crystal & space group & system & theory & remark & result \\
\hline
HfO$_4$Zr & Pc & substitutional scandium impurity at the hafnium site, polar o-phase, (001) planes stacked Hf/Zr/Hf/Zr, q = -1 & r²SCAN & such values missed their lab check, which had only other elements & initial-state Zr 3d binding-energy shift from the perfect crystal (mean over 3 atoms 3.4 Å from the defect's centre) -0.19 eV; initial-state Zr 3d binding-energy shift from the perfect crystal (one atom 3.5 Å from the defect's centre) -0.19 eV; initial-state Zr 3d binding-energy shift from the perfect crystal (one atom 3.7 Å from the defect's centre) -0.22 eV \\
monoclinic ZrO2 & P21/c & F on O's site next to N on O's site, charge 0, on the O site with 3 Zr at 2.05 to 2.16 Å and the O site with 4 Zr at 2.15 to 2.27 Å & r²SCAN & such values missed their lab check, which had only other elements & initial-state Zr 3d binding-energy shift from the perfect crystal (one atom 1.8 Å from the defect's centre, the lower in value of 2 sorts there) -0.17 eV; initial-state Zr 3d binding-energy shift from the perfect crystal (one atom 1.8 Å from the defect's centre, the higher in value of 2 sorts there) -0.04 eV; initial-state Zr 3d binding-energy shift from the perfect crystal (one atom 2.8 Å from the defect's centre) -0.16 eV; initial-state Zr 3d binding-energy shift from the perfect crystal (one atom 3.1 Å from the defect's centre) -0.22 eV; initial-state Zr 3d binding-energy shift from the perfect crystal (one atom 3.3 Å from the defect's centre) 0.14 eV \\